With r2SCAN+rVV10, we obtain for PSI in P212121 an electron DOS effective mass of 4.9 m0, an electron effective density of states (Nc) at 300 K of 2.8e+20 cm⁻³, an energy distance from the lowest conduction band to the next of 0.00 eV, a hole effective mass of 1.6 m0, a density-of-states mass md* for holes of 3.1 m0 and a hole effective density of states (Nv) at 300 K of 1.4e+20 cm⁻³.

With DFT-r2SCAN, we obtain for Li2Be2O3 in C2/c an electron DOS effective mass of 0.73 m0, an electron effective density of states (Nc) at 300 K of 1.6e+19 cm⁻³, an energy distance from the lowest conduction band to the next of 0.92 eV, a hole effective mass of 3.8 m0, a density-of-states mass md* for holes of 5.2 m0 and a hole effective density of states (Nv) at 300 K of 3e+20 cm⁻³.

With DFT-r2SCAN, we obtain for Li2O2 in Pnma an electron DOS effective mass of 7.7 m0, an electron effective density of states (Nc) at 300 K of 5.4e+20 cm⁻³, an energy distance from the lowest conduction band to the next of 0.00 eV, a hole effective mass of 2.3 m0, a density-of-states mass md* for holes of 3.2 m0 and a hole effective density of states (Nv) at 300 K of 1.4e+20 cm⁻³.

Calculations on Cs3PbHg2Cl9 in P-3m1 with r2SCAN+rVV10 yield an electron DOS effective mass of 0.25 m0, an electron effective density of states (Nc) at 300 K of 3.1e+18 cm⁻³, an energy distance from the lowest conduction band to the next of 3.04 eV, a hole effective mass of 0.49 m0, a density-of-states mass md* for holes of 0.78 m0 and a hole effective density of states (Nv) at 300 K of 1.7e+19 cm⁻³.